α-cristobalite SiO2(101) with 4.9 single silanols per nm², reaction O-H* + AsCl3 → O-AsCl2* + HCl (first ligand exchange), 1.63 nm² cell by r2SCAN+rVV10 (remark: not checked against measurements) -> ΔE_ads of the pre-reaction complex (negative when bound) -0.57 eV, ΔE_rxn (separated reactants → separated products) 0.16 eV, net energy change from isolated reactants to isolated products at the most favorable site examined 0.01 eV, reaction energy from isolated reactants to adsorbed products (before desorption) -0.16 eV, energy cost of releasing the product molecule from the surface into the gas phase 0.32 eV
Si(111), with one Cl on each top Si atom, etch step (*Si)3SiCl + F(g) → Si-F-Si, with the radical bridging the two atoms whose bond has parted (F• breaking the Si-Si back bond), 1.15 nm² cell by r2SCAN+rVV10 (remark: not checked against measurements; the gas has taken charge in one state, which semilocal DFT tends to put too low) -> ΔE_ads before reaction (negative if bound) -0.50 eV